Calculated properties

| Formula | Space group | System | Theory | Remark | Result |
|---|---|---|---|---|---|
| NaBaSn2 | No. 62 | - | Eliashberg theory (on r2SCAN's linear response, with PBEsol's spin-orbit correction) | - | electronic heat capacity coefficient calculated with r2SCAN, after any correction for spin-orbit interaction 2.66 mJ/(mol K²); anisotropic Eliashberg Tc (r2SCAN, with any spin-orbit correction) 0.0 K; λ 0.21; isotropic Migdal–Eliashberg critical temperature 0.0 K; electron–phonon coupling constant times mean square phonon energy (r2SCAN, including any spin–orbit correction) 27 meV²; α²F-weighted log-average phonon energy from r2SCAN, including any correction for SOC 9.0 meV |
| CuCdAlTe3 | No. 8 | (010) slab | r²SCAN | - | γ_surf 0.33 J/m2 |
| CdSnGeAsP | No. 1 | - | Boltzmann equation in r2SCAN+rVV10 | without scattering by electrons | lattice thermal conductivity anisotropy ratio κ_max/κ_min at 300 K (BTE, r2SCAN) 1.60; lattice contribution to the thermal conductivity along the least conducting axis at 300 K, calculated by solving the BTE with the r²SCAN functional 2.45 W m-1 K-1; mean κ_lat at T = 300 K obtained by solving the phonon Boltzmann equation with r2SCAN force constants 3.29 W m-1 K-1 |
| Hf2ON2 | No. 1 | - | r2SCANh | - | magnetic moment per atom 0.00 μ_B/atom |
| Ti2TlC | P63/mmc | - | r²SCAN | - | product of bulk resistivity and electron mean free path 20.9 10⁻¹⁶ Ω m²; product of bulk resistivity and mean free path along the most favourable axis 15.2 10⁻¹⁶ Ω m²; worst-axis ρλ product 83.7 10⁻¹⁶ Ω m²; spin polarization of the current (negative for minority spin) 0.00 % |
| ZnBeSe2 | No. 122 | temperature: 900, bands: hse06, doping: 19 | Boltzmann transport with scattering in proportion to the density of states (r2SCAN's bands fitted to HSE06's, with spin-orbit coupling) | - | Seebeck coefficient at 900 K and an electron concentration of 10¹⁹ cm⁻³ (scattering rate proportional to the DOS) -284 uV/K; Seebeck coefficient α at nh = 10¹⁹ cm⁻³ and T = 900 K with relaxation time τ ∝ 1/DOS 387 uV/K |
| Ag3SnTe3 | No. 148 | (01-12) slab | r2SCAN+rVV10 | - | WF 5.07 eV |
| Cu6CoO8Cl | Fm-3m | - | r2SCAN+U | - | thermal-conductivity-weighted median phonon mean free path Λ50 at 300 K (Boltzmann transport, r2SCAN with Hubbard U) 47.9 nm; four-phonon scattering fraction for heat-carrying modes at 300 K from the Boltzmann transport equation with r2SCAN+U 8.7 % |
| AgMg2F5 | No. 63 | - | r²SCAN | - | mean atomic volume 12.4 Å^3/atom |
| Bi12AlO20 | I23 | (301) surface | r2SCAN+rVV10 | - | ionization potential (IP) 5.30 eV |
| Sr2Ag3In | No. 8 | - | phonons alone in r2SCAN, at 300 K | - | electronic mean free path ℓ at T = 300 K calculated with r²SCAN 5.2 nm |
| Er2O2Te | No. 139 | - | r2SCAN, harmonic | - | r2SCAN wavenumber of the lowest Γ-point optical phonon (negative when imaginary) 61 cm-1; highest Γ-point phonon frequency without LO-TO splitting (r2SCAN) 541 cm-1; lowest phonon frequency at cell-doubling wave vectors from r2SCAN (negative values denote imaginary modes) -47 cm-1; largest imaginary phonon frequency (r2SCAN, given as negative, 0 if none) -47 cm-1; r²SCAN maximum phonon frequency ω_max 615 cm-1 |
| HoAlO3 perovskite | - | - | HSE06 | 4f levels left out | calculated smallest direct band-gap energy Eg,dir 7.69 eV |
| ordered Zr0.25Ti0.75N | No. 65 | - | r2SCAN, quasi-harmonic to first order | - | mean linear thermal expansion coefficient at 300 K from r2SCAN 7.2 ×10⁻⁶ K⁻¹; r²SCAN mean coefficient of linear thermal expansion (CLTE) between 300 and 1000 K 8.65 ×10⁻⁶ K⁻¹; average Grüneisen parameter at 300 K (r2SCAN) 1.88; thermal pressure coefficient αK_T at 300 K calculated with r²SCAN 5.87 MPa/K |
| SrGaSbO5 | No. 2 | - | HSE06 | - | calculated smallest direct band-gap energy Eg,dir 4.17 eV; calculated band gap including spin-orbit coupling 4.15 eV |
| MgBe2P2 | No. 164 | - | r²SCAN | - | rigidity modulus 64 GPa; elastic modulus (E) 157 GPa |